Q: What does HSE06 on r²SCAN geometries give for an Co atom inserted into amorphous HfAl2O5 (electron chemical potential at midgap) (remark: not checked against measurements; a learned potential made the glass)?
A: The q of the most stable charge state is 2 e.

Q: What does DFT (r2SCAN) give for an extra Rh atom in amorphous In2O3 (Fermi level at mid-gap) (remark: not checked against measurements; a learned potential made the glass; charge or spin leaves the guest in some cells)?
A: The q of the most stable charge state is 3 e.

Q: What does HSE06 on r²SCAN geometries give for Te-site S in the core of the 30° Te-core Shockley partial in cadmium telluride (F-43m) (dislocation with b = 1/6⟨112⟩ and u = ⟨110⟩ on the (111) slip plane, lowest-energy core found, one defect per 18.5 Å of dislocation) (remark: not checked against measurements)?
A: The stable q (core site, EF 57% of the way from VBM to CBM) is 0.00 e, the most stable charge state in the bulk with the Fermi level 57% of the way up the gap is 0.00 e and the +2/0 charge-state transition energy at the dislocation core, referenced to the bulk valence band edge is 0.86 eV.

Task: estimate the HSE06 on r²SCAN geometries result for substitutional Ge on the B site at the As-core 30° Shockley partial in boron arsenide (F-43m) (Burgers vector 1/6⟨112⟩, line along ⟨110⟩, glide plane (111), core structure: glide set, with its core atoms paired along the line, one defect per 13.5 Å of line) (remark: not checked against measurements).
Answer: thermodynamically stable defect charge state at the core, midgap Fermi level -1 e and ground-state charge of the defect in bulk material away from the dislocation, EF at the middle of the band gap 1 e

Task: estimate the HSE06 on r²SCAN geometries result for Ni_Ga substitutional defect in the Ga core of a 60° full dislocation in gallium arsenide (F-43m) (Burgers vector 1/2⟨110⟩, line along ⟨110⟩, glide plane (111), core structure: glide set, with a 5/7 ring and a single period, one defect per 16.0 Å of line) (remark: not checked against measurements).
Answer: thermodynamically stable defect charge state at the core, midgap Fermi level -1 e, ground-state charge of the defect in bulk material away from the dislocation, EF at the middle of the band gap -1 e, Fermi level above the bulk VBM at which the defect in the bulk changes between charge states 0 and -1 0.11 eV and Fermi level above the bulk VBM at which the defect in the bulk changes between charge states -1 and -2 1.26 eV

Q: What does PBEsol on r²SCAN geometries give for an Ca atom inserted into amorphous In2O3 (electron chemical potential at midgap) (remark: not checked against measurements; a learned potential made the glass)?
A: The q of the most stable charge state is 2 e.

Task: estimate the HSE06 on r²SCAN geometries result for Ta interstitial at the 90° Shockley partial dislocation in silicon (Fd-3m) (Burgers vector 1/6⟨112⟩, line along ⟨110⟩, glide plane (111), core structure: glide set, with the single-period reconstruction, one defect per 15.4 Å of line) (remark: not checked against measurements).
Answer: thermodynamically stable defect charge state at the core, midgap Fermi level 0.00 e, ground-state charge of the defect in bulk material away from the dislocation, EF at the middle of the band gap 0.00 e, +1/0 charge-state transition energy at the dislocation core, referenced to the bulk valence band edge 0.55 eV, Fermi level above the bulk VBM at which the defect in the bulk changes between charge states +2 and +1 0.38 eV, Fermi level above the bulk VBM at which the defect in the bulk changes between charge states +1 and 0 0.55 eV and Fermi level above the bulk VBM at which the defect in the bulk changes between charge states 0 and -1 0.98 eV

Q: What does HSE06 on r²SCAN geometries give for Al-site Ga in the core of the 30° Al-core Shockley partial in aluminum antimonide (F-43m) (Burgers vector 1/6⟨112⟩, line along ⟨110⟩, glide plane (111), core structure: glide set, with its core atoms paired along the line, one defect per 17.5 Å of line) (remark: not checked against measurements)?
A: The thermodynamically stable defect charge state at the core, midgap Fermi level is 0.00 e and the ground-state charge of the defect in bulk material away from the dislocation, EF at the middle of the band gap is 0.00 e.

Task: estimate the PBEsol on r²SCAN geometries result for an Sn atom inserted into amorphous Si4O5N2 (electron chemical potential at midgap) (remark: not checked against measurements; a learned potential made the glass; no lower charge was tried).
Answer: q of the most stable charge state 0.00 e

Task: estimate the r²SCAN+rVV10 on r²SCAN geometries result for an extra Ir atom in porous organosilicate glass (SiCOH) with two methyl groups to three Si (electron chemical potential at midgap) (remark: not checked against measurements; the glass is a bond-switching model).
Answer: q of the most stable charge state 0.00 e

Task: estimate the HSE06 on r²SCAN geometries result for Ge dopant on the Si sublattice at the C core of the 90° Shockley partial on the basal plane in silicon carbide (P6_3mc) (4H polytype, Burgers vector 1/3⟨1-100⟩, line along ⟨11-20⟩, glide plane (0001), core structure: glide set, with the double-period reconstruction, one defect per 12.3 Å of line) (remark: not checked against measurements).
Answer: thermodynamically stable defect charge state at the core, midgap Fermi level 0.00 e and ground-state charge of the defect in bulk material away from the dislocation, EF at the middle of the band gap 0.00 e

Task: estimate the DFT (r2SCAN) result for an Ti atom inserted into amorphous Al2O3 (electron chemical potential at midgap) (remark: not checked against measurements; a learned potential made the glass).
Answer: q of the most stable charge state 3 e